Computed values

crystal & space group & method & remark & magnetic moment per atom [μB/atom] \\
\hline
ScAl$_2$ & #194 & r2SCAN meta-GGA & - & 0.00 \\
Hf$_2$ZrB$_4$N & #166 & r2SCAN meta-GGA & - & 0.00 \\
Mn2BiTe & P4/nmm & r2SCAN meta-GGA & - & 0.00 \\
Ga2S & P-3m1 & HSE06+D3 & - & 0.00 \\
Li4CoCuN2 & P6/mmm & r²SCAN+rVV10 & - & 0.00 \\
Al$_5$Se$_8$ & #81 & r²SCAN+rVV10 & the magnetic order is undecided & 0.08 \\
Sr$_2$AuP & #225 & HSE06 hybrid DFT & - & 0.00 \\
BaHgGeS$_4$ & #40 & r²SCAN+rVV10 & - & 0.00 \\